r2SCAN+rVV10 run on SrAl4S7 (space group C2/c) (remark: doubtful) finished: hole conductivity effective mass (directional harmonic mean) = 1.011 m₀
DFT (r2SCAN) run on Hf2C (space group Fd-3m) finished: V/N = 16.4 Å³/atom
DFT (r2SCAN) run on ordered Hf₁.₅Zr₀.₅CN (space group P4mm, tetragonal) finished: E_f = -1.57 eV/atom
SevenNet-0 (machine-learned potential) run on YRu₂Ga₂C (space group P4/mmm, tetragonal) finished: C44 = 33.06 GPa, Poisson's ratio (Hill) = 0.364, aggregate compressional wave velocity V_P = 5.387 km s⁻¹, aggregate shear-wave velocity V_S = 2.494 km s⁻¹, elastic Debye temperature θ_D = 333.9 K